{"compound": "tetragonal YSbS", "space_group": "P4/nmm, No. 129", "method": "r2SCAN", "electrons per atom (filled shells, Y 4d)": 1.9, "electrons per atom (filled shells, Sb 5s)": 1.6, "band centre from the Fermi level (filled shells, Sb 5s) [eV]": -9.55, "electrons per atom (filled shells, Sb 5p)": 3.4, "electrons per atom (filled shells, S 3p)": 4.8, "band centre from the Fermi level (filled shells, S 3p) [eV]": -3.57}
{"compound": "hexagonal ScHfTi", "space_group": "P-6m2, No. 187", "method": "r2SCAN", "mean interband ε2 from 800 to 2500 nm": 26}
{"compound": "monoclinic SmO(OH)", "space_group": "P21/m, No. 11", "method": "r2SCAN", "energy of formation [eV per atom]": -2.80}
{"compound": "Mn2ZnC", "space_group": "P63/mmc", "method": "r2SCAN", "electrons per atom (filled shells, Mn 3d)": 5.7, "band centre from the Fermi level (filled shells, Mn 3d) [eV]": -2.74, "electrons per atom (filled shells, Zn 3d)": 10, "band centre from the Fermi level (filled shells, Zn 3d) [eV]": -7.17, "electrons per atom (filled shells, C 2p)": 3.5, "band centre from the Fermi level (filled shells, C 2p) [eV]": -5.12}
{"compound": "tetragonal CsRuIrAs2", "space_group": "I-4m2, No. 119", "method": "HSE06", "calculated band gap with spin-orbit coupling [eV]": 0.00}
{"compound": "tetragonal PdAg4Zn15", "space_group": "P4/mmm, No. 123", "method": "r2SCAN", "energy of formation [eV per atom]": -0.07}
{"compound": "orthorhombic Ca4Cu3Zn", "space_group": "Pmm2, No. 25", "method": "r2SCAN", "bulk modulus [GPa]": 38}
{"compound": "tetragonal PrTiGe", "space_group": "P4/nmm, No. 129", "method": "r2SCAN", "interband ε2 (0.5 eV)": 40, "interband ε2 (0.75 eV)": 30, "interband ε2 (1 eV)": 23, "interband ε2 (1.25 eV)": 18, "interband ε2 (1.5 eV)": 15, "interband ε2 (2 eV)": 17}
{"compound": "tetragonal BaAgZnGa2", "space_group": "I-4m2, No. 119", "method": "r2SCAN", "permittivity at 633 nm (ε1)": -2.7, "permittivity at 633 nm (ε2)": 17}
{"compound": "BaPd2GeAs", "space_group": "I4/mmm", "method": "r2SCAN", "remark": "metallic, and in good metals electrons carry most of the heat", "bulk over shear modulus": 2.29, "longitudinal sound speed [km/s]": 4.07, "transverse sound speed [km/s]": 2.14, "mean sound speed [km/s]": 2.39, "Debye temperature [K]": 257, "minimum lattice thermal conductivity [W/(m K)]": 0.61}
{"compound": "monoclinic Bi6ZrO8(PO4)2", "space_group": "C2, No. 5", "method": "r2SCAN", "electrons per atom (filled shells, P 3p)": 1.1, "band centre from the valence band top (filled shells, P 3p) [eV]": -5.03, "electrons per atom (filled shells, O 2p)": 5.0, "band centre from the valence band top (filled shells, O 2p) [eV]": -2.56}
{"compound": "Hf2Ru3Ga2", "space_group": "C2/m", "method": "r2SCAN", "unscreened plasma energy of free electrons [eV]": 3.32, "least unscreened plasma energy over polarisations [eV]": 2.95, "lowest plasmon [eV]": 14.50, "sunlight absorbed by an opaque piece [%]": 50, "daylight through a 10 nm film [%]": 21, "width of hyperbolic range [eV]": 0.00}
{"compound": "Pd3Cu", "space_group": "Pm-3m", "method": "r2SCAN", "interband ε2 (3 eV)": 9.4, "interband ε2 (5 eV)": 5.6}
{"compound": "hexagonal MnRuP", "space_group": "P-62m, No. 189", "method": "r2SCAN", "reflectance (450 nm) [%]": 52, "reflectance (550 nm) [%]": 50, "reflectance (633 nm) [%]": 49, "reflectance (650 nm) [%]": 49}
{"compound": "AcGeRuO6", "space_group": "P-31c", "method": "r2SCAN", "calculated band gap [eV]": 1.21}
{"compound": "Ca3LaSe4", "space_group": "Cmmm", "method": "r2SCAN+rVV10", "permittivity at 633 nm (ε1)": 2.8, "permittivity at 633 nm (ε2)": 0.77}
{"compound": "EuBiO2(NO3)", "space_group": "Cm", "method": "r2SCAN", "mean Bader charge (Eu) [e]": 1.85, "mean Bader charge (Bi) [e]": 1.88, "mean Bader charge (N) [e]": 0.82, "mean Bader charge (O) [e]": -0.91}
{"compound": "tetragonal Ti8IrPd3", "space_group": "P4/mmm, No. 123", "method": "r2SCAN", "nearest neighbours (Ti–Ir) [Å]": 2.69, "nearest neighbours (Ti–Pd) [Å]": 2.73}
{"compound": "TaGaAl2", "space_group": "I4/mmm", "method": "r2SCAN", "states at Fermi level with spin-orbit coupling [per eV per atom]": 0.11}
{"compound": "trigonal BaSiTeO6", "space_group": "P312, No. 149", "method": "r2SCAN shifted to the HSE06 gap", "refractive index at long wavelengths": 1.77, "electronic permittivity": 3.14, "refractive index at 589 nm": 1.79, "birefringence at long wavelengths": 0.035, "birefringence at 589 nm": 0.038, "Abbe number": 51}
{"compound": "Ca4MgN", "space_group": "Cmcm", "method": "r2SCAN+rVV10", "log moment slope with log volume": -0.48, "hydrostatic bulk modulus [GPa]": 31.4}
{"compound": "CuSeO3", "space_group": "P21/m", "method": "r2SCAN+U+rVV10", "field gradient Vzz (Cu) [×10²¹ V/m²]": -7.56, "field gradient's asymmetry (Cu)": 0.31, "quadrupole coupling size (Cu) [MHz]": 40.2, "highest NQR line (Cu) [MHz]": 20.4, "field gradient Vzz (Se) [×10²¹ V/m²]": -37.2, "field gradient's asymmetry (Se)": 0.23}
{"compound": "monoclinic Zr4Ti2Sn3C3", "space_group": "C2/c, No. 15", "method": "r2SCAN", "resistivity times mean free path along worst axis [×10⁻¹⁶ Ω m²]": 29.8}
{"compound": "monoclinic C8H5CoKO5", "space_group": "C2/c, No. 15", "method": "r2SCAN+rVV10", "hole mass (along c) [m_e]": 3.0}